{"formula": "thermal ALD of Rh on Rh(100) from Rh(hfac)(CO)2, then O2, then H2", "case": "doses: 10 Pa for 2 s then 100 Pa for 10 s then 100 Pa for 10 s, with 5 s purges, hfac: hexafluoroacetylacetonate", "xc": "a mean-field microkinetic model on RPBE//rev-vdW-DF2 (worse than guessing on published processes)", "remark": "this model missed its lab check; the model has no sink for the precursor's carbon, so any that stays limits growth; saturation is unsure, as dense layers rebuild the surface; no growth of Rh; that may be false, as this functional puts deposition too far uphill", "net Rh growth per cycle (100 °C) [atoms/nm²]": 0.019}